DFT results

formula	space group	case	theory	remark	result
Ti2Ta5Mo	I4/mmm, no. 139	-	optB88-vdW	-	density of states within about 0.2 eV of the Fermi level 1.587 states/eV per atom
Zr2GaC	R3m, no. 160	-	r2SCAN	-	density of states within about 0.2 eV of the Fermi level 0.305 states/eV per atom; mean Fermi velocity 5.383 10⁵ m/s; Drude plasma energy (mean over directions) 3.937 eV; Drude plasma energy (in the basal plane) 4.649 eV; Drude plasma energy (along c) 1.808 eV; resistivity times mean free path, ρλ (mean over directions) 19.38 10⁻¹⁶ Ω m²
Co2ZnSn	Fm-3m, no. 225	under biaxial strain of +2.4% in the (110) plane, other dimensions fixed	PBEsol	-	density of states within about 0.2 eV of the Fermi level 0.674 states/eV per atom; mean Fermi velocity 3.123 10⁵ m/s; spin polarisation near the Fermi level 36.06 %; largest spin moment on one atom 0.278 μB; energy relative to the unstrained cell 17.15 meV/atom; mean in-plane stress, positive in tension 8.330 GPa
Hf2IrCu	Fm-3m, no. 225	-	HSE06	-	density of states within about 0.2 eV of the Fermi level 0.414 states/eV per atom; mean Fermi velocity 3.870 10⁵ m/s
Cu8Ga	I4/mmm, no. 139	-	r2SCAN+rVV10	-	density of states within about 0.2 eV of the Fermi level 0.292 states/eV per atom
Au8Sn	I4/mmm, no. 139	cell parameters taken from Pt8Sn	r2SCAN+rVV10	doubtful	density of states within about 0.2 eV of the Fermi level 0.245 states/eV per atom
SrIrGe2	R-3m, no. 166	-	HISS+SOC	-	density of states within about 0.2 eV of the Fermi level 0.457 states/eV per atom; mean Fermi velocity 4.816 10⁵ m/s
GeTi2SiSb2	P-4m2	-	PBEsol	-	density of states within about 0.2 eV of the Fermi level 0.447 states/eV per atom; shear modulus (Hill average) 94.83 GPa; Young's modulus (Hill average) 223.6 GPa; elastic constant C11 216.1 GPa; elastic constant C12 77.20 GPa; elastic constant C13 56.61 GPa
B5N3As2	Imm2, no. 44	cell parameters taken from B5N3P2	r2SCAN	-	density of states within about 0.2 eV of the Fermi level 0.032 states/eV per atom
Ti4C3N	P4/mmm, no. 123	-	r2SCAN	-	density of states within about 0.2 eV of the Fermi level 0.226 states/eV per atom
Ta3RuCd2	P4/mmm, no. 123	-	PBEsol	-	density of states within about 0.2 eV of the Fermi level 0.841 states/eV per atom; shear modulus (Hill average) 62.27 GPa; Young's modulus (Hill average) 165.8 GPa; elastic constant C11 284.2 GPa; elastic constant C12 95.36 GPa; elastic constant C13 129.5 GPa
Zr3S3Se2Te	P3m1	-1.6% biaxial strain in the (0001) plane	HSE06+D3(BJ)	-	density of states within about 0.2 eV of the Fermi level 0.145 states/eV per atom; energy relative to the unstrained cell 4.525 meV/atom; mean in-plane stress, positive in tension -2.001 GPa